Computed values

Q: What does DFT (PBE) give for Lu2Ge2O5 (space group P-3m1) (at 1.5 GPa)?
A: The electron effective mass is 0.38 m_0.